First-principles data

V2TaSn in Cmcm, at the lattice parameters of Ti2TaSn by DFT (PBEsol) => DOS within ~0.2 eV of EF 0.953 states/eV per atom
Ba3SrNb2O9 in P-3m1, -3% (10-10) biaxial strain by DFT (r2SCAN) => lowest optical-branch frequency at the BZ center (negative for an imaginary mode) -115.7 1/cm